First-principles data

Task: estimate the r²SCAN with HSE06 band edges result for the Bi(Pt) defect in Bi1 Cu1 Pt1 S3 (P212121).
Answer: unpaired electrons (charge 0) 1 and unpaired electrons (charge -1) 0.00